First-principles data

Q: What does r²SCAN+rVV10 give for Mg and Si co-doped wurtzite AlN (8.33% and 8.33% of cation sites, respectively) (film orientation (0001), +2% biaxial strain, Al40Mg4Si4N48 simulation cell, one quasi-random structure)?
A: The ECN of Al is 3.9, the mean Al bond length is 1.904 Å, the ECN of Mg is 4.0, the mean Mg bond length is 2.049 Å, the ECN of Si is 3.9 and the mean Si bond length is 1.793 Å.

Q: What does r²SCAN+rVV10 give for layered hexagonal AlN doped with 33.3 cat% Lu, held flat (wz (0001) in-plane lattice, ε∥ = 0%, 1 SQS, Al32Lu16N48)?
A: The ECN of Al is 3.4, the mean Al bond length is 1.853 Å, the ECN of Lu is 4.3, the mean Lu bond length is 2.133 Å, the ECN of N is 3.2 and the mean N bond length is 1.905 Å.

Q: What does r²SCAN+rVV10 give for wurtzite AlN with La on 8.33% of the cation sites ((0001) film at -1% biaxial strain, one quasi-random Al44La4N48 cell)?
A: The ECN of Al is 4.0, the mean Al bond length is 1.895 Å, the ECN of La is 4.0, the mean La bond length is 2.301 Å, the ECN of N is 3.7 and the mean N bond length is 1.899 Å.

Task: estimate the r²SCAN+rVV10 result for HfO2 in the tetragonal P42/nmc structure with Al replacing 6.25% of the cations, charge-balanced by vacancies on 1.56% of the O sites (on a (001) polar-phase template at -2% epitaxial strain, in its own energetically favored orientation, one Hf30Al2O63 quasirandom configuration) (remark: the tetragonal cell is distorted, and is tetragonal only on average).
Answer: ECN of Al 4.0, mean Al bond length 1.783 Å, ECN of Hf 6.5, mean Hf bond length 2.119 Å, ECN of O 3.2 and mean O bond length 2.091 Å

Q: What does r²SCAN+rVV10 give for Zn and Zr co-doped wurtzite AlN (8.33% and 8.33% of cation sites, respectively) (film orientation (0001), +2% biaxial strain, Al40Zn4Zr4N48 simulation cell, one quasi-random structure)?
A: The ECN of Al is 4.0, the mean Al bond length is 1.912 Å, the ECN of Zn is 4.0, the mean Zn bond length is 2.059 Å, the ECN of Zr is 4.1 and the mean Zr bond length is 2.074 Å.

Q: What does r²SCAN+rVV10 give for Hf0.5Zr0.5O2 in the tetragonal P42/nmc structure with Al replacing 6.25% of the cations, charge-balanced by vacancies on 1.56% of the O sites (on a (111) polar-phase template at +1% epitaxial strain, in its own energetically favored orientation, one Hf15Zr15Al2O63 quasirandom configuration) (remark: the tetragonal cell is distorted, and is tetragonal only on average)?
A: The ECN of Al is 4.2, the mean Al bond length is 1.846 Å, the ECN of Hf is 6.1, the mean Hf bond length is 2.106 Å, the ECN of Zr is 6.6 and the mean Zr bond length is 2.151 Å.

Q: What does r²SCAN+rVV10 give for wurtzite AlN with Zn on 6.25% of the cation sites and Mo on 2.08% of the cation sites (stress-free, one quasi-random Al44Zn3MoN48 cell)?
A: The ECN of Al is 4.0, the mean Al bond length is 1.888 Å, the ECN of Zn is 3.9, the mean Zn bond length is 2.013 Å, the ECN of Mo is 4.0 and the mean Mo bond length is 1.868 Å.

Q: What does r²SCAN+rVV10 give for w-AlN:Gd with Gd at 8.33% of cation sites (film orientation (0001), +2% biaxial strain, Al44Gd4N48 simulation cell, one quasi-random structure)?
A: The ECN of Al is 4.0, the mean Al bond length is 1.918 Å, the ECN of Gd is 4.2, the mean Gd bond length is 2.246 Å, the ECN of N is 3.8 and the mean N bond length is 1.925 Å.

Q: What does r²SCAN+rVV10 give for Zr-doped wurtzite AlN with Zr on 6.25% of cation sites and charge-compensating vacancies on 2.08% of cation sites (film orientation (0001), -2% biaxial strain, Al44Zr3N48 simulation cell, one quasi-random structure)?
A: The ECN of Al is 4.0, the mean Al bond length is 1.874 Å, the ECN of Zr is 3.9, the mean Zr bond length is 2.034 Å, the ECN of N is 3.9 and the mean N bond length is 1.880 Å.

Task: estimate the r²SCAN+rVV10 result for Zn and Hf co-doped wurtzite AlN (16.7% and 16.7% of cation sites, respectively) (film orientation (0001), +3% biaxial strain, Al32Zn8Hf8N48 simulation cell, one quasi-random structure).
Answer: ECN of Al 3.9, mean Al bond length 1.921 Å, ECN of Zn 3.9, mean Zn bond length 2.064 Å, ECN of Hf 4.1 and mean Hf bond length 2.071 Å

Task: estimate the r²SCAN+rVV10 result for B and Lu co-doped wurtzite AlN (4.17% and 4.17% of cation sites, respectively) (zero stress, one Al44B2Lu2N48 special quasirandom structure (SQS)).
Answer: ECN of Al 4.0, mean Al bond length 1.890 Å, ECN of B 3.9, mean B bond length 1.668 Å, ECN of Lu 4.0 and mean Lu bond length 2.120 Å

Q: What does r²SCAN+rVV10 give for zinc blende AlN with Ga on 66.7% of the cation sites (stress-free, one quasi-random Ga32Al16N48 cell)?
A: The ECN of Al is 4.0, the mean Al bond length is 1.891 Å, the ECN of Ga is 4.0, the mean Ga bond length is 1.944 Å, the ECN of N is 4.0 and the mean N bond length is 1.924 Å.

Task: estimate the r²SCAN+rVV10 result for w-AlN:Gd with Gd at 16.7% of cation sites (film orientation (0001), -1% biaxial strain, Al40Gd8N48 simulation cell, one quasi-random structure).
Answer: ECN of Al 4.0, mean Al bond length 1.900 Å, ECN of Gd 4.0, mean Gd bond length 2.227 Å, ECN of N 3.6 and mean N bond length 1.915 Å

Task: estimate the r²SCAN+rVV10 result for rs-AlN with 12.5% Hf and 4.17% charge-compensating vacancies on the cation sites (zero stress, one Al40Hf6N48 special quasirandom structure (SQS)).
Answer: ECN of Al 5.8, mean Al bond length 2.034 Å, ECN of Hf 5.5, mean Hf bond length 2.120 Å, ECN of N 5.5 and mean N bond length 2.043 Å

Task: estimate the r²SCAN+rVV10 result for wurtzite Al0.75Sc0.25N with La on 16.7% of the cation sites ((0001) film at +2% biaxial strain, one quasi-random Al28Sc12La8N48 cell).
Answer: ECN of Al 3.9, mean Al bond length 1.934 Å, ECN of La 4.1, mean La bond length 2.362 Å, ECN of Sc 4.0 and mean Sc bond length 2.122 Å

Task: estimate the r²SCAN+rVV10 result for zinc blende AlN with B on 4.17% of the cation sites (stress-free, one quasi-random Al46B2N48 cell).
Answer: ECN of Al 4.0, mean Al bond length 1.887 Å, ECN of B 4.0, mean B bond length 1.668 Å, ECN of N 3.9 and mean N bond length 1.871 Å

Q: What does r²SCAN+rVV10 give for w-AlN:B with B at 16.7% of cation sites (film orientation (0001), -2% biaxial strain, Al40B8N48 simulation cell, one quasi-random structure)?
A: The ECN of Al is 4.0, the mean Al bond length is 1.858 Å, the ECN of B is 3.8, the mean B bond length is 1.626 Å, the ECN of N is 3.6 and the mean N bond length is 1.794 Å.

Task: estimate the r²SCAN+rVV10 result for w-AlN:La with La at 25% of cation sites (zero stress, one Al36La12N48 special quasirandom structure (SQS)).
Answer: ECN of Al 3.9, mean Al bond length 1.923 Å, ECN of La 4.1, mean La bond length 2.367 Å, ECN of N 3.2 and mean N bond length 1.938 Å

Task: estimate the r²SCAN+rVV10 result for planar-constrained hexagonal h-AlN with 4.17% of the cations replaced by Li and 4.17% by V (zero stress, one Al44Li2V2N48 special quasirandom structure (SQS)).
Answer: ECN of Al 4.6, mean Al bond length 1.940 Å, ECN of Li 4.7, mean Li bond length 2.053 Å, ECN of V 4.5 and mean V bond length 1.886 Å

Q: What does r²SCAN+rVV10 give for rock salt Al0.67Sc0.33N with Ti on 12.5% of the cation sites and compensating vacancies on 4.17% of the cation sites (stress-free, one quasi-random Al24Sc16Ti6N48 cell)?
A: The ECN of Al is 5.7, the mean Al bond length is 2.063 Å, the ECN of Sc is 5.9, the mean Sc bond length is 2.170 Å, the ECN of Ti is 5.5 and the mean Ti bond length is 2.061 Å.

Q: What does r²SCAN+rVV10 give for zinc blende AlN with Ca on 25% of the cation sites and Ti on 25% of the cation sites (stress-free, one quasi-random Al24Ca12Ti12N48 cell)?
A: The ECN of Al is 3.8, the mean Al bond length is 1.914 Å, the ECN of Ti is 3.8, the mean Ti bond length is 1.926 Å, the ECN of Ca is 3.9 and the mean Ca bond length is 2.274 Å.

Q: What does r²SCAN+rVV10 give for Ca/O co-substituted wurtzite Al0.75Sc0.25N (4.17% of cation sites Ca, 4.17% of anion sites O) (zero stress, one Al34Sc12Ca2N46O2 special quasirandom structure (SQS))?
A: The ECN of Al is 4.0, the mean Al bond length is 1.900 Å, the ECN of Sc is 4.0, the mean Sc bond length is 2.080 Å, the ECN of Ca is 4.0 and the mean Ca bond length is 2.242 Å.

Q: What does r²SCAN+rVV10 give for wurtzite AlN with Zn on 25% of the cation sites and Si on 25% of the cation sites (stress-free, one quasi-random Al24Zn12Si12N48 cell)?
A: The ECN of Al is 3.9, the mean Al bond length is 1.881 Å, the ECN of Zn is 3.9, the mean Zn bond length is 2.007 Å, the ECN of Si is 3.8 and the mean Si bond length is 1.758 Å.

Task: estimate the r²SCAN+rVV10 result for monoclinic (P21/c) HfO2 with Al on 12.5% and Ce on 6.25% of cation sites and compensating vacancies on 3.12% of O sites (zero stress, one Hf26Al4Ce2O62 special quasirandom structure (SQS)).
Answer: ECN of Al 5.1, mean Al bond length 1.893 Å, ECN of Hf 6.5, mean Hf bond length 2.113 Å, ECN of Ce 6.3 and mean Ce bond length 2.268 Å

Task: estimate the r²SCAN+rVV10 result for polar orthorhombic (Pca21) HfO2 with Al on 3.12% of the cation sites and Ta on 3.12% of the cation sites (zero stress, one Hf30AlTaO64 special quasirandom structure (SQS)).
Answer: ECN of Al 5.5, mean Al bond length 1.968 Å, ECN of Hf 6.7, mean Hf bond length 2.128 Å, ECN of Ta 6.6 and mean Ta bond length 2.043 Å

Q: What does r²SCAN+rVV10 give for layered hexagonal (held flat) AlN with La on 16.7% of the cation sites (clamped to the wurtzite phase's (0001) plane at +2% biaxial strain, one quasi-random Al40La8N48 cell)?
A: The ECN of Al is 3.6, the mean Al bond length is 1.876 Å, the ECN of La is 4.3, the mean La bond length is 2.337 Å, the ECN of N is 3.1 and the mean N bond length is 1.875 Å.

Q: What does r²SCAN+rVV10 give for polar Pca2₁ Hf0.5Zr0.5O2 with cation-site Al and anion-site F fractions of 12.5% and 6.25% respectively (zero stress, one Hf14Zr14Al4O60F4 special quasirandom structure (SQS)) (remark: a more distorted form of the stress-free polar phase is lower)?
A: The ECN of Al is 5.4, the mean Al bond length is 1.906 Å, the ECN of Hf is 6.4, the mean Hf bond length is 2.114 Å, the ECN of Zr is 6.4 and the mean Zr bond length is 2.131 Å.

Task: estimate the r²SCAN+rVV10 result for ZB AlN containing 33.3% zinc and 16.7% vanadium (cation basis) (zero stress, one Al24Zn16V8N48 special quasirandom structure (SQS)).
Answer: ECN of Al 3.9, mean Al bond length 1.883 Å, ECN of V 3.8, mean V bond length 1.812 Å, ECN of Zn 3.8 and mean Zn bond length 2.008 Å

Task: estimate the r²SCAN+rVV10 result for ZB AlN containing 4.17% magnesium and 4.17% hafnium (cation basis) (zero stress, one Al44Mg2Hf2N48 special quasirandom structure (SQS)).
Answer: ECN of Al 4.0, mean Al bond length 1.894 Å, ECN of Hf 4.0, mean Hf bond length 2.026 Å, ECN of Mg 3.9 and mean Mg bond length 2.034 Å

Q: What does r²SCAN+rVV10 give for planar-constrained hexagonal h-AlN with 4.17% of the cations replaced by Ca and 4.17% by Si (zero stress, one Al44Ca2Si2N48 special quasirandom structure (SQS))?
A: The ECN of Al is 4.6, the mean Al bond length is 1.949 Å, the ECN of Ca is 5.0, the mean Ca bond length is 2.190 Å, the ECN of Si is 4.6 and the mean Si bond length is 1.857 Å.

Q: What does r²SCAN+rVV10 give for Zn and Hf co-doped wurtzite AlN (8.33% and 8.33% of cation sites, respectively) (film orientation (0001), -1% biaxial strain, Al40Zn4Hf4N48 simulation cell, one quasi-random structure)?
A: The ECN of Al is 4.0, the mean Al bond length is 1.885 Å, the ECN of Zn is 3.9, the mean Zn bond length is 2.024 Å, the ECN of Hf is 4.0 and the mean Hf bond length is 2.028 Å.

Task: estimate the r²SCAN+rVV10 result for zinc blende Al0.67Sc0.33N doped with Hf on 12.5% of cation sites, charge-compensated by cation vacancies on 4.17% of cation sites (zero stress, one Al24Sc16Hf6N48 special quasirandom structure (SQS)).
Answer: ECN of Al 4.0, mean Al bond length 1.916 Å, ECN of Sc 3.9, mean Sc bond length 2.081 Å, ECN of Hf 4.0 and mean Hf bond length 2.031 Å